surface-bound HCN on aluminum-terminated Ni₂Al₃(101̄1) by RPBE//rev-vdW-DF2 (remark: the same calculation in rev-vdW-DF2 missed its lab check on binding energies) -> harmonic ΔG_ads at 200 °C, 10 Pa -0.47 eV, harmonic ΔG_ads at 300 °C, 10 Pa -0.20 eV, harmonic ΔG_ads at 400 °C, 10 Pa 0.06 eV